Computed values

the gas-phase reaction AsMe2(NEtMe) → AsMe2 + NEtMe | PBE0-D3(BJ) | As-N internuclear distance to the outgoing ligand in the undissociated reactant 1.854 Å | total WMBO to the leaving ligand 0.90 | inverse compliance constant of the breaking bond 279 N/m | Bader charge of the leaving ligand in the reactant -0.49 e | D_e to unrelaxed fragments 249 kJ mol⁻¹
gas-phase reaction AsCl2(NCO) → AsCl2 + NCO | PBE0-D3(BJ) | As-N internuclear distance to the outgoing ligand in the undissociated reactant 1.831 Å | total WMBO to the leaving ligand 0.85 | inverse compliance constant of the breaking bond 282 N/m | Bader charge of the leaving ligand in the reactant -0.55 e | D_e to unrelaxed fragments 324 kJ mol⁻¹
gas-phase reaction AsH2(NiPr2) → AsH2 + NiPr2 | PBE0-D3(BJ) | As-N internuclear distance to the outgoing ligand in the undissociated reactant 1.841 Å | total WMBO to the leaving ligand 0.94 | inverse compliance constant of the breaking bond 298 N/m | Bader charge of the leaving ligand in the reactant -0.46 e | D_e to unrelaxed fragments 240 kJ mol⁻¹
gas-phase reaction As(NHMe)3 → As(NHMe)2 + NHMe | PBE0-D3(BJ) | As-N internuclear distance to the outgoing ligand in the undissociated reactant 1.857 Å | total WMBO to the leaving ligand 0.87 | inverse compliance constant of the breaking bond 292 N/m | Bader charge of the leaving ligand in the reactant -0.48 e | D_e to unrelaxed fragments 298 kJ mol⁻¹
gas-phase reaction AsMe2(NMe2) → AsMe2 + NMe2 | PBE0-D3(BJ) | As-N internuclear distance to the outgoing ligand in the undissociated reactant 1.858 Å | total WMBO to the leaving ligand 0.89 | inverse compliance constant of the breaking bond 274 N/m | Bader charge of the leaving ligand in the reactant -0.49 e | D_e to unrelaxed fragments 243 kJ mol⁻¹